## Ge3Si2Sn (space group #44)
GFN1-xTB (tight binding) results
remark: without LO-TO splitting
highest optical phonon frequency at Γ: 351 cm-1

## Zn4SeTe3 (space group R3m)
PET-OMAD-S (machine-learned potential) results
G_Hill: 24.03 GPa
isotropic Young's modulus in the Voigt–Reuss–Hill (VRH) scheme: 62.31 GPa
c11: 88.88 GPa
c12: 34.44 GPa
c13: 29.39 GPa
c33: 95.88 GPa

## Te2W, 2D sheet, -3% uniaxial strain along a shortest lattice vector
SCAN results
EA: 3.46 eV

## rutile-type F2Ni
PBEsol results
remark: not the ground state
calculated band gap: 0.46 eV
measured: band gap = 9.0 eV